Computed values

DD-PBE0 on HSE06 geometries gives Co on Sn's site in rutile SnO2 (P42/mnm) (charge +1, spin 1, about C2v symmetry) (remark: the ground state is unsure) a spin population summed over all Co atoms of 0.99 electrons, a spin population summed over all O atoms of 1.02 electrons and a spin population summed over all Sn atoms of -0.02 electrons.
HSE06 hybrid DFT predicts that Co on Zr's site in monoclinic ZrO2 (P21/c) (charge +2, spin 5/2, about C1 symmetry) (remark: a lower, rearranged state exists; the ground state is unsure) has a spin population summed over all Co atoms of 2.57 electrons, a spin population summed over all O atoms of 2.48 electrons and a spin population summed over all Zr atoms of -0.04 electrons.
PBEsol on HSE06 geometries gives a Co_La center in hexagonal La2O3 (P-3m1) (S = 5/2 center, net charge +1, symmetry ~C3v) a spin population summed over all Co atoms of 3.00 electrons, a spin population summed over all La atoms of 0.07 electrons and a spin population summed over all O atoms of 1.92 electrons.
PBEsol on HSE06 geometries predicts that Co on Hf's site in HfZrO4 (Pc) (polar orthorhombic phase, Hf and Zr in alternate (001) planes, charge +1, spin 1, about C1 symmetry) (remark: a lower, rearranged state exists; the ground state is unsure; another electronic state than HSE06's) has a spin population summed over all Co atoms of 1.00 electrons, a spin population summed over all Hf atoms of -0.01 electrons, a spin population summed over all O atoms of 1.00 electrons and a spin population summed over all Zr atoms of 0.00 electrons.